First-principles data

crystal; space group; case; functional; remark; result
Pd2Sn3; P63/mmc; -; HSE06; doubtful: it includes the strain energy of another functional's geometry; ΔH_f -0.5 eV atom⁻¹
Fr2NaTlCl6; Fm-3m; neutral Na-on-Tl antisite, supercell size: 40 atoms; PBEsol; doubtful: the cell's symmetry or starting geometry may have kept it from a lower structure; "net spin magnetisation per cell 2 μB; maximum site-projected spin moment 0.221 μB"
Ca3Mg2Ga; Cmmm; (0 1 0) slab, 16.1 Å thick film; r²SCAN; -; "nearest-neighbor distance averaged over all atoms 3.224 Å; film thickness (nucleus to nucleus) 13.77 Å; shortest interatomic distance 3.099 Å"
IrIn; C2/m; (0 1 0) slab, 8.9 Å thick film; r²SCAN+SOC; -; average DOS within approximately ±0.2 eV of the Fermi level 0.705 states/eV per atom
VCu5Al2; Pmmm; neutral Al vacancy (site 2 of 2), 32-atom cell; HSE06; -; "average DOS within approximately ±0.4 eV of the Fermi level 0.221 states/eV per atom; net spin magnetisation per cell 0.001 μB; maximum site-projected spin moment 2.393 μB"
KIrS2; R-3m; (11-20) slab, 3.7 Å thick film; r²SCAN; -; WF 2.8 eV
Ba4Si5Ge3; R3; -; sX-LDA; doubtful: the gap is so narrow that the bands may be crossed or inverted; computed E_gap 0.1 eV
Mg3CdSn2O8; C2/m; neutral Sn vacancy defect, supercell size: 28 atoms; AM05; -; "net spin magnetisation per cell 3.999 μB; maximum site-projected spin moment 0.602 μB"